When In3 Se1 in Cmmm is calculated with r2SCAN+rVV10, the shortest In–Se distance is 2.85 Å.
We ran r2SCAN+rVV10 shifted to the HSE06 gap on Sr2SnS4 in Pnma and found that its long-wavelength refractive index is 2.06, its optical dielectric constant is 4.24, its refractive index at 589 nm is 2.14, its static electronic birefringence is 0.063, its birefringence Δn at 589 nm is 0.075 and its Abbe value is 17.
We ran hybrid DFT (HSE06) on Ac2 Cu2 O5 in C2/m and found that its theoretical E_g is 2.8 eV.
We ran hybrid DFT (HSE06) on Sr2PdScO6 in P21/c and found that its highest Pd on-site moment magnitude within atom-centered spheres is 0.34 Bohr magnetons and its highest O on-site moment magnitude within atom-centered spheres is 0.13 Bohr magnetons.
When La2 Mg1 Si3 in Fmmm is calculated with DFT (r2SCAN), the reflectivity (450 nm) is 44 %, the reflectivity (550 nm) is 44 %, the reflectivity (633 nm) is 42 % and the reflectivity (650 nm) is 43 %.
When Sm3Zn11 in Immm is calculated with DFT (r2SCAN), the average Bader charge of Sm is 1.44 e and the average Bader charge of Zn is -0.39 e.
When Ca1 Mg30 Mn1 O32 in P4/mmm is calculated with hybrid DFT (HSE06), the highest Mn on-site moment magnitude within atom-centered spheres is 4.21 Bohr magnetons.
When Ca2LaNi4Al2 in C2/m is calculated with DFT (r2SCAN), the plasma energy is 3.55 eV, the rms band velocity at the Fermi level is 3.92 ×10⁵ m/s, the ρ_0λ product is 16.5 ×10⁻¹⁶ Ω m², the smallest intraband plasma frequency is 2.61 eV, the max. plasma freq. is 4.52 eV and the figure of merit ρλ along the optimal transport axis is 11.6 ×10⁻¹⁶ Ω m².
We ran DFT (r2SCAN) on Au3 In4 Pt1 Sr2 in P-4m2 and found that its Pt 5d orbital occupancy per atom is 9.2, its occupied Pt 5d band center relative to the Fermi level is -2.89 eV, its Au 5d orbital occupancy per atom is 9.6, its occupied Au 5d band center relative to the Fermi level is -4.89 eV, its In 5s orbital occupancy per atom is 1.4 and its occupied In 5s band center relative to the Fermi level is -5.65 eV.
When C17H9F4N in P-1 is calculated with r2SCAN+rVV10 shifted to the HSE06 gap, the photon energy at which the direct absorption coefficient reaches 1 μm⁻¹ is 3.82 eV, the theoretical absorption threshold measured from the band-gap energy is 0.16 eV, the photon energy at which the direct absorption coefficient reaches 10 μm⁻¹ is 3.86 eV, the optical absorption coefficient for vertical transitions at a wavelength of 589 nm is 0.00 per μm and the ideal solar cell efficiency η (thickness L = 0.5 μm, direct absorption) is 0.3 %.
When Ba1 Eu2 O10 Si3 in P2_1/m is calculated with DFT (r2SCAN), the average Bader charge of Ba is 1.67 e, the average Bader charge of Eu is 2.17 e, the average Bader charge of Si is 3.31 e and the average Bader charge of O is -1.60 e.
We ran DFT (r2SCAN) on In2 Ir1 La3 Mg3 in P-62m and found that its plasma energy is 2.18 eV, its rms band velocity at the Fermi level is 2.13 ×10⁵ m/s, its ρ_0λ product is 25.5 ×10⁻¹⁶ Ω m², its smallest intraband plasma frequency is 2.06 eV, its max. plasma freq. is 2.24 eV and its figure of merit ρλ along the optimal transport axis is 23.7 ×10⁻¹⁶ Ω m².
When C8H6Br2Cl2CuN4 in P21/c is calculated with r2SCAN+rVV10, the rigidity modulus is 8.2 GPa, the E is 21.0 GPa, the transverse contraction ratio is 0.28, the calculated density is 2.48 g/cm^3, the bulk modulus (K) is 14.1 GPa and the elastic anisotropy (universal index) is 2.6.
When Mg4IrSn in P-1 is calculated with DFT (r2SCAN), the orbital-resolved DOS at E_F for Ir 5d (eV⁻¹ per Ir atom) is 0.69, the orbital-resolved DOS at E_F for Sn 5s (eV⁻¹ per Sn atom) is 0.033 and the orbital-resolved DOS at E_F for Sn 5p (eV⁻¹ per Sn atom) is 0.40.
When Ni1 Pt2 Sc2 in Immm is calculated with DFT (r2SCAN), the Sc 3d orbital occupancy per atom is 1.8, the occupied Sc 3d band center relative to the Fermi level is -2.78 eV, the Ni 3d orbital occupancy per atom is 8.9, the occupied Ni 3d band center relative to the Fermi level is -1.40 eV, the Pt 5d orbital occupancy per atom is 9.0 and the occupied Pt 5d band center relative to the Fermi level is -4.10 eV.
We ran r2SCAN+rVV10 on Rb3KNa2Bi2 in P3m1 and found that its theoretical direct gap E_g^dir is 0.31 eV and its theoretical band gap with SOC is 0.00 eV.